[harmonic transition-state theory on RPBE//rev-vdW-DF2] the reaction H2O* → OH* + H* on Mo(110) precovered with 2.3 acac per nm², 1.75 nm² cell, acac: acetylacetonate (remark: the layer has a lower arrangement that the search missed; the barrier may be too high, as the path starts above the reactants' lowest state; any barrier to entering the layer is left out): log10 of the reactive sticking probability at 300 °C, assuming no blocking by the layer = -7.5